formula & method & result \\
\hline
film of orthorhombic Sr$_3$SiO(010) on SiC(100) [F$\bar{4}$3m] & r2SCAN+rVV10 with HSE06 band edges & ΔE$_v$ (film relative to the substrate) 1.47 eV; ΔE$_c$ (film relative to the substrate) -0.0754 eV \\
cubic Pd(100)/tetragonal AgIn$_5$Se$_8$(001) junction & r2SCAN+rVV10 & minimum atom–atom distance between film and substrate 2.39 Å; interface dipole potential step ΔV -0.103 eV \\